| crystal | case | functional | remark | result |
|---|---|---|---|---|
| bare cubic TaN(100), distorted | surface Ta atom (bonded to 5 N, and to N of the adsorbate; 0.6 Å below the adsorbate-free surface's top heavy atom) beside intact adsorbed NH3, coverage 0.65 per nm² | RPBE ΔSCF on r2SCAN+rVV10 geometries | its lab check passed, but had no case like this; the thin slab distorts; the surface is metastable, as it has a lower form; the slab is probably too thin, so it may be 0.4 eV off; its calibration, in a metal, may not carry over | core-level Ta 4f7/2 binding energy (from the Fermi level, calibrated to one measured line) 23.75 eV |
| hydroxylated hexagonal La₂O₃(0001) with a surface OH concentration of 10.0 × 10¹⁴ cm⁻² | Ta atom (in C8H20N2OTa; bonded to 2 N and O, and to 2 O of the surface) of the adsorbed product of the step O-Ta(NtBu)(NEt2)2* + H2O → O-Ta(NtBu)(NEt2)(OH)* + HNEt2 (earlier: Ta(NtBu)(NEt2)3 binds at O-H and loses NEt2 as HNEt2), 0.83 nm⁻² coverage | PBEsol ΔSCF on r2SCAN+rVV10 geometries | its lab check passed, but had no case like this; one of several forms of this termination; the surface is metastable, as it has a lower form; its calibration, in a metal, may not carry over; the product may have lower forms; a little less sure, as it converged slowly; less sure for a transition metal in a compound | core-level Ta 4f7/2 binding energy (from the vacuum level of the adsorbate-free surface, calibrated to one measured line) 27.63 eV |
| adsorbate-free Ta(110) | surface Ta atom (bonded to 10 Ta, and to C and O of the adsorbate; 0.1 Å above the adsorbate-free surface's top heavy atom) beside intact adsorbed acetic acid, 0.81 nm⁻² coverage | PBEsol ΔSCF on r2SCAN+rVV10 geometries | at best metastable, as a reacted form is lower | core-level Ta 4f7/2 binding energy (from the Fermi level, calibrated to one measured line) 22.13 eV; core-level Ta 4f7/2 binding-energy shift (relative to the substrate's own line) 0.57 eV |
| clean (010) face of orthorhombic NiSi (Pnma, shortest axis b) | Ta atom (in F4Ta; bonded to 4 F, and to Si of the surface) of reacted TaF5 (split into F4Ta (on Si) and F (on Si)), 0.89 nm⁻² coverage | RPBE ΔSCF on r2SCAN+rVV10 geometries | its lab check passed, but had no case like this; the thin slab distorts; the surface is metastable, as it has a lower form; its calibration, in a metal, may not carry over; other products may be lower; less sure for a transition metal in a compound | core-level Ta 4f7/2 binding energy (from the Fermi level, calibrated to one measured line) 25.15 eV |
| hydroxylated m-ZrO₂(1̄11) at a bridging OH coverage of 4.5 nm⁻² | Ta atom (bonded to 5 Cl, and to O of the surface) of intact adsorbed TaCl5, 0.75 nm⁻² coverage | r2SCAN ΔSCF on r2SCAN+rVV10 geometries | its lab check passed, but had no case like this; its calibration, in a metal, may not carry over; a bond of the surface opens; less sure for a transition metal in a compound | core-level Ta 4f7/2 binding energy (from the vacuum level of the adsorbate-free surface, calibrated to one measured line) 31.27 eV |
| amorphous InGaZnO4 with 6.9 OH per nm² | Ta atom (in C12H29N3Ta; bonded to 3 N, and to 2 O of the surface) of the adsorbed product of the step O-H* + Ta(NtBu)(NEt2)3 → O-Ta(NtBu)(NEt2)2* + HNEt2, coverage 0.86 per nm² | HSE06 ΔSCF on r2SCAN+rVV10 geometries | its lab check passed, but had no case like this; one small patch, and a learned potential made the glass; the surface is metastable, as it has a lower form; its calibration, in a metal, may not carry over; the product may have lower forms; less sure for a transition metal in a compound | core-level Ta 4f7/2 binding energy (from the vacuum level of the adsorbate-free surface, calibrated to one measured line) 28.90 eV |
| clean (1̄11)-oriented monoclinic HfO₂ surface | Ta atom (in F4Ta; bonded to 4 F, and to 3 O of the surface) of reacted TaF5 (split into F4Ta (on Hf and O) and F (on Hf)), 0.76 nm⁻² coverage | r2SCAN ΔSCF on r2SCAN+rVV10 geometries | its lab check passed, but had no case like this; its calibration, in a metal, may not carry over; other products may be lower; less sure for a transition metal in a compound | core-level Ta 4f7/2 binding energy (from the vacuum level of the adsorbate-free surface, calibrated to one measured line) 32.53 eV |
| TiN(111) slab capped by a complete layer of NH in place of the next N plane | Ta atom (in C8H24N4Ta; bonded to 4 N, and to N of the surface) of the adsorbed product of the step N-H* + Ta(NMe2)5 → N-Ta(NMe2)4* + HNMe2, 1.08 nm⁻² coverage | r2SCAN ΔSCF on r2SCAN+rVV10 geometries | its lab check passed, but had no case like this; an idealized termination; its calibration, in a metal, may not carry over; the product may have lower forms; less sure for a transition metal in a compound | core-level Ta 4f7/2 binding energy (from the Fermi level, calibrated to one measured line) 24.93 eV |